Computed values

Compound	Symmetry	System	Functional	Remark	Result
low-density a-InGaZnO₄ model with ρ = 4.75 g·cm⁻³	-	Zn atom (with a share of the trapped electrons; neighbours O at 1.92 and 1.93 Å; nearest metal In at 2.51 Å; 4.99 Å from the defect) at interstitial H (charge -1; as a hydroxyl; nearest metals Ga at 2.4 Å, In at 2.5 Å, Zn at 2.7 Å, In at 2.9 Å and In at 3.0 Å)	r2SCAN meta-GGA	such values missed their lab check; a learned potential made the glass; metals trap two of the electrons, and in HSE06 such forms are almost never as stable as charge +1	⁶⁷Zn NMR quadrupolar coupling parameter C_Q 42.3 MHz; asymmetry ηQ of the quadrupole coupling tensor 0.08
attack of HF₂⁻, accompanied by NH₄⁺, that cleaves the Si–O bond of Si(OH)₂F-OSiH₃ (a molecular model of SiO₂) in water	-	3 more waters included explicitly, 1 mol dm⁻³ etchant with its components already associated, proceeds associatively	ωB97M-V/SMD//B3LYP-D4	this method missed its lab check	Eel(reactant complex) − Eel(separated reactants) -54.6 kJ/mol; electronic energy of TS1 (Si–F bond formation and H transfer) relative to the separated reactants -36.1 kJ/mol; electronic energy of the intermediate adduct with respect to the isolated reactants -61.6 kJ/mol; E_elec(TS2, Si–O breaking and H transfer) − E_elec(separated reactants) -33.2 kJ/mol; electronic energy ΔE of the product complex referenced to the free reactants -75.7 kJ/mol
cubic silicon (Si)	Fd3̄m, #227	under [210] uniaxial tensile stress	HSE06 on r2SCAN geometries	on a coarse k-mesh that may miss the band edges	Eg at σ_max(r2SCAN) 0.00 eV
3C-silicon carbide	-	Sr substituting for C, defect charge +4, carrier-phonon scattering not included	PBEsol (partly with r2SCAN force constants) + T-matrix and Boltzmann transport	the same calculation in r2SCAN missed its lab check on dopants that give free carriers; the defect's scattering is probably a little low; rough, as it's largely extrapolated to long waves; from a small supercell, whose images affect the defect strongly; rough, as an atom is too loosely held to be harmonic	300 K lattice thermal conductivity at a defect density of 1E21 cm-3 36.8 W/(m K)
one Pb atom on free-standing graphene with a four-atom hole (one C and its three neighbours) whose 6 rim atoms each carry one H	-	where it lands	r2SCAN+rVV10	this method missed its lab check	atom–sheet distance, measured from the sheet's mid-plane 1.78 Å
parallel InSe homobilayer undergoing a sliding-induced stacking transition from AbbA BccB to AbbA CaaC	-	εxx = εyy = +2%, atomic planes listed from the bottom, A/B/C for anions and a/b/c for cations	rev-vdW-DF2	the same calculation in r2SCAN+rVV10 missed its lab check; sensitive to the choice of valence shells	shear domain-wall width w from the Frenkel-Kontorova (FK) model 3.16 nm
Sr + Pd system (two neutral atoms in free space)	-	CM-frame energies, classical scattering off the repulsive wall of the lowest electronic state found	scalar-relativistic CCSD(T)	not checked against measurements	transport cross-section σtr at E = 100 eV 4.63 Å²; transport cross-section σtr at E = 300 eV 3.04 Å²
gaseous O2	-	10 Pa in 100 Pa N₂	unimolecular rate theory on ωB97M(2)//PBE0-D3(BJ)	the same calculation in ωB97M-V missed its lab check on main-group rates	log10 of the upper-bound overall first-order rate of one-step unimolecular decomposition in s⁻¹ at 100 °C -62.6; log10 of the upper-bound overall first-order rate of one-step unimolecular decomposition in s⁻¹ at 200 °C -47.9; log10 of the upper-bound overall first-order rate of one-step unimolecular decomposition in s⁻¹ at 300 °C -38.4; log10 of the upper-bound overall first-order rate of one-step unimolecular decomposition in s⁻¹ at 400 °C -31.7
bare Co(0001)	-	surface Co atom (bonded to 9 Co, and to Si of the adsorbate; 0.1 Å below the adsorbate-free surface's top heavy atom) beside reacted SiCl4 (split into Cl2Si (on Co) and 2 × Cl (on Co)), coverage 1.19 per nm²	PBEsol ΔSCF on r2SCAN+rVV10 geometries	its lab check passed, but had no case like this; its calibration, in a metal, may not carry over; other products may be lower; about the mean of a spin-split line	binding energy of the Co 2p3/2 photoemission line (zero at the Fermi level, calibrated using one measured line) 778.35 eV
aq. reaction producing CH₃COOH + SiHF₂(OH) from CH₃C(O)OOH + SiH₂F₂	-	un-ionized molecules at 1 M in pure water, without explicit solvation	ωB97M-V/SMD//B3LYP-D4	checked against only a few measurements	G(products) − G(reactants) at 25 °C -457.2 kJ/mol; electronic energy difference ΔEel (products minus reactants) -464.9 kJ/mol
reaction HfOI₂(g) → HfI₂(g) + O(g)	-	-	B2GP-PLYP-D3(BJ)//ωB97X-D3(BJ)	not checked against measurements	dissociation energy at 0 K 7.57 eV
bare Ru(0001) slab	-	reaction [C5H6O2]H* + RuCp2 → [C5H6O2]Ru(C5H5)* + CpH (RuCp2 = bis(cyclopentadienyl)ruthenium) at a full inhibitor layer of acetylacetone (enol) (bound by Hacac → C5H7O2* + ½ H2; 2.5 per nm²), less one molecule per cell,, cell footprint 1.57 nm², gas pressure set to 10 Pa	transition-state theory on r2SCAN+rVV10	not checked against measurements; from a constrained structure, not a true saddle; with estimated vibrations	log10(net TOF / s⁻¹) at 150 °C, without competing reactions -1.7; log10(net TOF / s⁻¹) at 250 °C, without competing reactions -1.4; log10(net TOF / s⁻¹) at 350 °C, without competing reactions -1.2
tetragonal LaOs₂Si₂	I4/mmm, #139	-	r2SCAN with spin–orbit coupling	not checked against measurements	e-ph coupling constant 0.288; a-axis transport EPC constant 0.300; transport electron-phonon coupling strength λtr for current along c 0.315; Allen-Dynes logarithmic average phonon frequency 17.2 meV
reaction 2 Ru(Me-amd)2(CO)2(g) + 3 SiH4(g) → Ru2Si3(s) + 6 C2H4(g) + 4 HCN(g) + 4 CO(g) + 4 H2(g) + 4 NH3(g)	-	Me-amd: N,N'-dimethylacetamidinate	optB88-vdW//rev-vdW-DF2	this method missed its lab check, putting depositions too far uphill	electronic energy of reaction 8.34 eV; ΔG at 200 °C with each gas at 1 bar -4.18 eV; ΔG at 300 °C with each gas at 1 bar -6.58 eV; ΔG at 400 °C with each gas at 1 bar -8.97 eV
gaseous FeO(OH)2⁺	-	cation of: dihydroxooxoiron	ωB97M-V//ωB97X-D3(BJ)	a ground state's spin is unsure; spin-contaminated	lowest-energy spin multiplicity 4
α-quartz silica	P3₂21, #154	H diffusing interstitially, path: the lowest for long-range travel along one line, charge -1	HSE06 hybrid DFT	a rival form or path lies close; not checked against measurements	minimum eigenvalue of ΔPij = Pij(saddle) − ⟨Pij(ground state)⟩, averaged over orientations, P being the elastic dipole tensor (positive for expansion) -3.7 eV; middle eigenvalue of ΔP = P_saddle − ⟨P_ground state⟩, with ⟨ ⟩ the average over orientations (positive for lattice expansion) -1.2 eV; largest principal value of the saddle-point elastic dipole tensor relative to the orientationally averaged ground-state dipole tensor (positive for lattice expansion) 1.6 eV
amorphous Ga-Zn oxide (Ga:Zn = 1:2)	-	Zn atom (neighbours O at 1.95, 2.02, 2.05 and 2.05 Å; nearest metal Zn at 2.77 Å), defect-free, quenched sample 1	r2SCAN ΔSCF	not checked against measurements; a learned potential made the glass	ΔBE(Zn 2p) relative to the Zn mean in the defect-free film 0.17 eV
In-Zn-O in the amorphous phase (In:Zn at. ratio 1:1)	-	O atom (bonded to 2 In and 2 Zn at 1.94 to 2.36 Å), pristine structure from quench run 4	LAK on r2SCAN geometries	such values missed their lab check; a learned potential made the glass	¹⁷O quadrupolar coupling constant C_Q 1.53 MHz
free-standing HfO₂ slab (parent phase: tetragonal P42/nmc, orientation: (112), cation layers: 8)	-	Miller indices referred to a 3.6 × 3.6 × 5.2 Å cell, 3 H₂O adsorbed per 36 Å² surface cell on each side	one-shot HSE06 on r2SCAN+rVV10 orbitals and geometries	the same calculation in r2SCAN+rVV10 missed its lab check; it may have no barrier to the lower form; only metastable	surface energy σ (mean of both faces, relative to the crystal and free H2O at 0 K) -0.19 J/m²; ΔE_ads per H₂O vs. the bare slab (exothermic if negative) -1.427 eV
bare Cu(111) slab	-	reaction Hf(OtBu)4 → C16H35HfO4* + H* (by C-H scission; Hf(OtBu)4 = tetrakis(tert-butoxo)hafnium) at a full inhibitor layer of pyridine (bound by pyridine → C5H4N* + ½ H2; 4.7 per nm²), slab cell with a surface area of 1.48 nm²	optB88-vdW//r2SCAN+rVV10	not checked against measurements; a higher saddle may lie on the way; the inhibitors move aside, over an unknown barrier	saddle-point energy relative to the isolated reactants 2.26 eV; activation barrier from the adsorbed state 3.43 eV; TS energy on the inhibited surface relative to that on the uninhibited surface, each at its best site 2.11 eV
splitting of CH₃NH* into CH₃* and NH* on the Al₃Ta(110) surface with aluminum as the outermost layer	-	-	rev-vdW-DF2	the program warned about an electronic state	C-N separation at the saddle point for the dissociating bond 2.28 Å; magnitude of the imaginary frequency at the transition state in the rigid-slab approximation 430 1/cm; q_Bader(ads) at the TS -1.43 e; ZPE correction to the forward barrier -0.18 eV
gaseous HfCl3(O2CH)	-	name: trichloro(formato)hafnium	r2SCAN-D4//ωB97X-D3(BJ)	not checked against measurements	vertical ionisation energy (VIE) 10.85 eV; adiabatic ionization energy 10.40 eV; vertical electron affinity 0.72 eV; adiabatic electron affinity Eea 0.99 eV; vertical photodetachment energy of the anion 2.53 eV
protonolysis reaction SiHCl₃(g) + HN(CH₃)₂(g) → SiHCl₂N(CH₃)₂(g) + HCl(g)	-	-	ωB97X-D3(BJ)	-	r(Si–Cl) of the reacting bond in the first reactant 2.03 Å; Si-Cl Mayer BO (reacting bond, reactant 1) 1.22; Hirshfeld charge of Si in the first reactant 0.35 e; R_H–N (reacting bond in reactant 2) 1.01 Å; MBO of the reacting H–N bond in reactant 2 0.98
P-doped 2H-WS₂ (P63/mmc) with 2.08% of S sites substituted (7.7×10²⁰ cm⁻³)	-	layered bulk crystal, periodically repeated neutral dopants, lattice parameters fixed at the undoped r2SCAN+rVV10 values	r2SCAN on r2SCAN+rVV10 geometries	the same calculation in HSE06 missed its lab check	relative change in the optical effective mass due to spin-orbit coupling for the undoped host at the same hole density in the rigid-band approximation 0.0 %
hexagonal La2O3	P-3m1	Ge on La's site, charge +1	r2SCAN meta-GGA	such values missed their lab check, which had only other elements	mean La 3d BE shift vs. defect-free bulk in the initial-state approximation (2 atoms 3.4 Å from the defect centre, lower-valued of 2 groups at this distance) 0.18 eV; initial-state La 3d core-level shift (CLS, binding-energy scale) from pristine bulk for one atom in the shell 3.4 Å from the defect center, higher in value of the shell's 2 site classes 0.24 eV; La 3d core-electron binding energy shift ΔCEBE referenced to defect-free bulk (initial-state model, mean of 5 atoms at a distance of 4.0 Å from the defect centre) 0.22 eV
amorphous form of In₂O₃	-	O atom (bonded to 4 In; 3.19 Å from the defect) at an O vacancy (charge 0; the missing O was bonded to 3 In; nearest metals In at 1.5 Å, In at 1.8 Å, In at 3.0 Å, In at 3.6 Å and In at 3.7 Å)	HSE06 on r2SCAN geometries	such values missed their lab check; a learned potential made the glass	¹⁷O quadrupolar coupling constant C_Q 1.19 MHz
reaction in which OH⁻ cleaves the Hf–N bond of Hf(OH)₃-NH₂, a model fragment of an oxidised hafnium nitride surface, in an aqueous medium	-	hydrolysis reaction, 3 additional explicit waters, etchant concentration 1 mol/L	ωB97M-V/SMD//B3LYP-D4	this method missed its lab check; includes the metal's uptake of water; the metal may hold too few waters	free energy of the pre-reaction complex with respect to the isolated reactants at 25 °C -159.9 kJ/mol; ΔG‡ (Hf–N cleavage, 25 °C, vs. separated reactants) -112.9 kJ/mol; free energy of the product complex with respect to the isolated reactants at 25 °C -145.4 kJ/mol
a free-standing (111) film of 5 cation layers cut from monoclinic (P21/c) ZrO2	-	with 3 NH3 taken up on each face per 49 Å² cell	one-shot HSE06 on r2SCAN+rVV10 orbitals and geometries	not checked against measurements; sensitive to the arrangement of H	IP − IP_bare (each from the bulk valence band edge and averaged over both faces) -2.68 eV
beta-Si₃N₄ (0001) with 6.0 OH and 6.0 NH groups per nm²	-	reaction O-H* + HfI4 → O-HfI3* + HI, cell footprint 1.50 nm², gas pressure set to 10 Pa	transition-state theory on r2SCAN+rVV10	this method missed its lab check on sticking probabilities; a lower path may exist; includes a surface proton's move; the slab has a lower form	log10(net TOF / s⁻¹) at 150 °C, without competing reactions -4.8; log10(net TOF / s⁻¹) at 250 °C, without competing reactions -1.8; log10(net TOF / s⁻¹) at 350 °C, without competing reactions -1.6; log10(net TOF / s⁻¹) at 450 °C, without competing reactions -1.5
abstraction reaction YCl₃ + H → YCl₂ + HCl in the gas phase	-	-	CCSD(T)//ωB97X-D3(BJ)	the same calculation in ωB97M-V missed its lab check on activation energies; the saddle lies below the separated products; its basis overbinds saddles with such heavy atoms, so the barrier is probably too low	ΔH‡(298 K) relative to separated reactants on the doublet surface 55.7 kJ/mol
diffusion of the interstitial O along the Σ3 (111)[1-10] symmetric tilt grain boundary in CsCl-type IrAl	-	-	DFT (PBEsol)	not checked against measurements	diffusion barrier along [11̄0] 0.60 eV; diffusion barrier along [112̄] 0.60 eV; excess migration barrier over bulk for the easiest direction 0.31 eV; migration barrier in the easiest direction minus the bulk's, plus the segregation energy -2.03 eV
H2Se adsorbed on bare Ir(111)	-	coverage 0.98 per nm², reacted: split into Se (on Ir) and 2 × H (on Ir), 2 Se-H bonds opened	rev-vdW-DF2	the same calculation in r2SCAN+rVV10 missed its lab check; other products may be lower	ΔE_ads, reactive, from the gas phase (exothermic < 0) -3.32 eV